First-principles data

InAl2P3 (Cc), (010) surface plane; r2SCAN+rVV10; χ (semilocal DFT) 3.89 eV; ionization potential (semilocal DFT) 5.75 eV
wolframite NiWO4, (010) surface plane; r2SCAN+rVV10; χ (semilocal DFT) 4.28 eV; ionization potential (semilocal DFT) 6.41 eV
Ca4Al6O13 (I-43m), (110) surface plane; r2SCAN meta-GGA (remark: a learned potential puts a cut that couldn't be used 1.15 J/m² lower); χ (semilocal DFT) 2.65 eV; ionization potential (semilocal DFT) 7.17 eV
Mg2ZrO4 (Pbam), (010) surface; r2SCAN meta-GGA; χ (semilocal DFT) 2.20 eV; ionization potential (semilocal DFT) 6.58 eV
NaPF6 (Fm-3m), (100) surface plane; r2SCAN+rVV10; χ (semilocal DFT) 1.52 eV; ionization potential (semilocal DFT) 9.91 eV
RbInO (C2/m), (31-1) surface; r2SCAN+rVV10 (remark: about 0.3 eV more on a face of like energy); χ (semilocal DFT) 1.90 eV; ionization potential (semilocal DFT) 2.79 eV
ScV3O9 (P21), (10-2) surface plane; r2SCAN+rVV10; χ (semilocal DFT) 5.94 eV; ionization potential (semilocal DFT) 7.99 eV
Sm3TmO6 (R-3), (21-34) surface; r2SCAN meta-GGA (remark: about 0.3 eV less on a face of like energy; 4f levels left out); χ (semilocal DFT) 0.55 eV; ionization potential (semilocal DFT) 5.18 eV
Cs3OCl (Pnma), (101) surface plane; r2SCAN meta-GGA; χ (semilocal DFT) -0.20 eV; ionization potential (semilocal DFT) 2.03 eV
chalcopyrite CdSiP2, (110) surface plane; r2SCAN+rVV10; χ (semilocal DFT) 4.05 eV; ionization potential (semilocal DFT) 5.58 eV
ZnSc2Se4 spinel, (100) surface plane; r2SCAN+rVV10; χ (semilocal DFT) 5.43 eV; ionization potential (semilocal DFT) 5.90 eV
BiInS (C2/m), (100) surface; r2SCAN+rVV10; χ (semilocal DFT) 4.27 eV; ionization potential (semilocal DFT) 4.83 eV
CuAlTeSe (Cc), (010) surface plane; r2SCAN+rVV10; χ (semilocal DFT) 3.47 eV; ionization potential (semilocal DFT) 5.21 eV
CaZn2N2 (P-3m1), (0001) surface; r2SCAN+rVV10 (remark: about 0.5 eV less on a face of like energy); χ (semilocal DFT) 2.84 eV; ionization potential (semilocal DFT) 3.98 eV
MgCdZn2S4 (I-42m), (110) surface plane; r2SCAN+rVV10 (remark: from the mean of two faces 0.5 eV apart); χ (semilocal DFT) 3.85 eV; ionization potential (semilocal DFT) 6.46 eV
Bi2Sn2Te5 (P-3m1), (0001) surface; r2SCAN+rVV10; χ (semilocal DFT) 4.16 eV; ionization potential (semilocal DFT) 4.54 eV